DFT results

Ag4AuIn3 [P2/m]
functional: PBEsol
average of the 12 shortest interatomic distances from the Au site: 2.942 Å